Calculated properties

Formula; System; Theory; Remark; PL band width W(0 K) for hole capture by the +1 state [eV]
monoclinic hafnium oxide; (H_{i}–H_{i}) defect complex, net magnetization 0 μB (q = +2), 1 μB (q = +1); DD-r2SCAN; "one charge is never the lowest (negative U); the pair isn't bound at some charges; the host also self-traps holes; such values missed their lab check"; 0.55